Simulation summary

HSE06 (on a learned potential's structures, which DFT didn't relax again where its forces were small, with any size correction from that potential's own relaxations, and in HSE06's lattice) predicts that Si35C37 [Pm] (remark: here with no correction for the supercell's size) has a HSE06 migration barrier of interstitial Cu along the lowest-energy path of 1.33 eV.